## β-phase Si3N4(10-10) with 4.5 NH2 and 4.5 NH per square nanometre and SiCl4 adsorbed on it, molecular adsorbate, areal density 0.76 nm⁻²
r²SCAN+rVV10 results
shortest Si(adsorbate)-N(surface) bond length: 1.93 Å
largest Si-Cl bond length change, adsorbed minus free molecule: 0.253 Å